Simulation summary

According to r2SCAN+rVV10, a 6-layer stack of WSe$_{2}$ in AbA BcB CaC AbA CaC BcB stacking (sites lettered from the bottom, anions in capitals) (remark: not checked against measurements) has a share of the valence band maximum on layer 6 from the bottom of 3 %, a conduction band minimum relative to the vacuum above (at 0.56 of the way from Γ to K) of -3.787 eV, a share of the conduction band minimum on layer 1 from the bottom of 19 %, a share of the conduction band minimum on layer 2 from the bottom of 32 %, a share of the conduction band minimum on layer 3 from the bottom of 24 % and a share of the conduction band minimum on layer 4 from the bottom of 13 %.